DFT results

| Crystal | Space group | Method | Lowest zone-center optical phonon frequency (negative if imaginary) [cm-1] |
|---|---|---|---|
| B2Al5As4Sb3 | R3m | N12 | 36.57 |